Computed values

Task: estimate the DFT (PBE) result for La1 O8 Ta2 Y1 [P2, no. 3] ((001) in-plane biaxial strain of +0.8%).
Answer: volume per atom 13.5 Å^3/atom

Task: estimate the DFT (PBE) result for Ge1 O8 Si1 Zr2 [C2, no. 5].
Answer: volume per atom 24.8 Å^3/atom